{"formula": "molybdenum trioxide", "sg": "P21", "xc": "r2SCAN+rVV10", "total magnetic moment per atom [μ_B/atom]": 0.00}
{"formula": "LiV2TcO9", "sg": "P4/n", "xc": "r²SCAN", "total magnetic moment per atom [μ_B/atom]": 0.00}
{"formula": "potassium trichlorostannate", "sg": "R-3", "xc": "r2SCAN+rVV10", "total magnetic moment per atom [μ_B/atom]": 0.00}
{"formula": "Tl2NiSiSe4", "sg": "I4/mcm", "xc": "r2SCAN+rVV10", "total magnetic moment per atom [μ_B/atom]": 0.00}
{"formula": "Bi4BrCl3", "sg": "Cm", "xc": "r2SCAN+D4", "total magnetic moment per atom [μ_B/atom]": 0.00}
{"formula": "Na2TlIrF6", "sg": "R3", "xc": "r²SCAN", "total magnetic moment per atom [μ_B/atom]": 0.00}
{"formula": "TlSnSeCl", "sg": "Pmmn", "xc": "optB86b-vdW", "total magnetic moment per atom [μ_B/atom]": 0.00}
{"formula": "Cu4MgS3", "sg": "P-43m", "xc": "HSE", "total magnetic moment per atom [μ_B/atom]": 0.06}
{"formula": "ZnBe(CN2)2", "sg": "C222", "xc": "rev-vdW-DF2", "total magnetic moment per atom [μ_B/atom]": 0.00}
{"formula": "lithium uranate", "sg": "R-3m", "xc": "r2SCAN+U", "total magnetic moment per atom [μ_B/atom]": 0.00}
{"formula": "Zr2PTe2", "sg": "R-3m", "xc": "r2SCAN+rVV10", "total magnetic moment per atom [μ_B/atom]": 0.00}
{"formula": "V2SnC MAX phase", "xc": "GGA-PBEsol", "total magnetic moment per atom [μ_B/atom]": 0.00}
{"formula": "LiErO2", "sg": "I41/amd", "xc": "r²SCAN", "remark": "4f moments left out", "total magnetic moment per atom [μ_B/atom]": 0.00}
{"formula": "CuPtTe3", "sg": "R3m", "xc": "GGA-PBE", "total magnetic moment per atom [μ_B/atom]": 0.00}
{"formula": "SrLuTe2", "sg": "R-3m", "xc": "r²SCAN", "total magnetic moment per atom [μ_B/atom]": 0.00}
{"formula": "BaMg2PbSn", "sg": "P4/nmm", "xc": "r2SCAN+rVV10", "total magnetic moment per atom [μ_B/atom]": 0.00}
{"formula": "MgPdAs", "sg": "F-43m", "xc": "r²SCAN", "total magnetic moment per atom [μ_B/atom]": 0.00}
{"formula": "AuCN", "sg": "R3m", "xc": "r²SCAN", "total magnetic moment per atom [μ_B/atom]": 0.00}
{"formula": "Ba2NbO2F4", "sg": "I4/mmm", "xc": "r2SCAN+rVV10", "remark": "the magnetic order is undecided", "total magnetic moment per atom [μ_B/atom]": 0.11}
{"formula": "BaNi2Sb2", "sg": "I4/mmm", "xc": "r²SCAN", "total magnetic moment per atom [μ_B/atom]": 0.00}
{"formula": "MgGaCl3", "sg": "Pm-3m", "xc": "r2SCAN+rVV10", "total magnetic moment per atom [μ_B/atom]": 0.00}
{"formula": "ZnNiTe", "sg": "F-43m", "xc": "r2SCAN+rVV10", "total magnetic moment per atom [μ_B/atom]": 0.00}
{"formula": "AlIBr4Cl4", "sg": "P1", "xc": "rev-vdW-DF2", "total magnetic moment per atom [μ_B/atom]": 0.00}
{"formula": "La2PdSn4", "sg": "Amm2", "xc": "r²SCAN", "total magnetic moment per atom [μ_B/atom]": 0.00}
{"formula": "ScRh3Ge2", "sg": "P6/mmm", "xc": "r²SCAN", "total magnetic moment per atom [μ_B/atom]": 0.00}
{"formula": "Ca3Pd4Tl4", "sg": "I-43m", "xc": "r²SCAN", "total magnetic moment per atom [μ_B/atom]": 0.00}
{"formula": "beta-scandium iodate", "sg": "P63", "xc": "BEEF-vdW", "total magnetic moment per atom [μ_B/atom]": 0.00}
{"formula": "CdB21N21", "sg": "P-6", "xc": "r2SCAN+D4", "total magnetic moment per atom [μ_B/atom]": 0.00}
{"formula": "TiW3P4", "sg": "Pm", "xc": "r²SCAN", "total magnetic moment per atom [μ_B/atom]": 0.00}
{"formula": "(H3O)PbI3", "sg": "R3", "xc": "r²SCAN", "total magnetic moment per atom [μ_B/atom]": 0.00}
{"formula": "CdIn3", "sg": "R-3m", "xc": "r²SCAN", "total magnetic moment per atom [μ_B/atom]": 0.00}
{"formula": "RaZn2", "sg": "P6/mmm", "xc": "r²SCAN", "total magnetic moment per atom [μ_B/atom]": 0.00}